DFT results

Q: What does r2SCAN give for substitutional W (Ni site) at the (110) twin boundary of NiSi in the MnP structure (solute coverage 2.94 atoms/nm²)?
A: The shortest W-Si distance is 2.41 Å, the shortest W-Ni distance is 2.55 Å, the Bader charge of the W solute is 0.25 e and the expansion normal to the boundary, relative to the clean one is 0.16 Å.